{"compound": "bare, unpassivated (10-10) GaN", "system": "surface Ga atom (bonded to H and 3 N; 0.1 Å above the adsorbate-free surface's top heavy atom) beside reacted GeH4 (split into GeH3 (on N) and H (on Ga)), at a coverage of 1.01/nm²", "method": "PBEsol ΔSCF on r2SCAN+rVV10 geometries", "remark": "its lab check passed, but had no case like this; other products may be lower", "Ga 2p3/2 CLS relative to the substrate component [eV]": 0.34}